Simulation summary

A 2D form of Pb2Bi2S5 (two layers, turned 180°, S over S) was studied in rev-vdW-DF2, where its bilayer binding energy equals 0.150 J/m^2.
Within GGA-PBEsol, MnVRh2 (P4/mmm) (1 + 1 superlattice) (remark: not the ground state) is found to have a theoretical bandgap of 0.0 eV.